4H-SiC(11-20), otherwise H-terminated, reaction Al(CH3)3(g) → Al(CH3)2* + CH3* (dissociative adsorption; Al(CH3)2 goes to the C atom and CH3 to the Si atom) at two bonded surface atoms (bare Si and bare C), periodic surface cell, 1.07 nm²
functional: r2SCAN+rVV10
new Al-C bond length in the product: 2.04 angstrom
new C-Si bond length in the product: 1.89 angstrom